DFT results

Crystal & Space group & Theory & Result \\
\hline
NbSnSb & Fmmm & r2SCAN+rVV10 & V/N 21.9 Å³/atom \\
ZrNF (zirconium nitride fluoride) & P2$_1$/c & HSE06 & calculated band-gap energy 3.29 eV \\
CsPt$_2$AuS$_4$ & Cmmm & r2SCAN+rVV10 & mass per unit volume 6.35 g/cm³; E$_{compound}$ − E$_{competing}$ phases 133 meV atom⁻¹; cohesive energy 4.16 eV atom⁻¹ \\
MgMnAu5Zn3 & R3m & r²SCAN & V/N 16.1 Å³/atom \\
mixed HSi–SiF dimer structure & - & r2SCAN ΔSCF with a full core hole & Si 2p chemical shift for the left atom 0.15 eV \\
BaCuN & C2/c & HSE06 & calculated band-gap energy 0.53 eV \\
orthorhombic bismuth selenide & Pnma & r²SCAN & magnetization M 0.00 μ_B/atom \\
BaLa3Ga5Si & Amm2 & r²SCAN & calculated band-gap energy 0.00 eV \\